Computed values

Calculations on the HCO adsorbate on the Ir(111) slab with a pre-existing adlayer of 1.9 Cp rings/nm² (surface cell area 1.61 nm²) with optB88-vdW//rev-vdW-DF2 (remark: the same calculation in rev-vdW-DF2 missed its lab check on clean surfaces; the layer has a lower arrangement that the search missed) yield a formation energy (against CH4(g), H2O(g) and H2(g)) of 1.18 eV.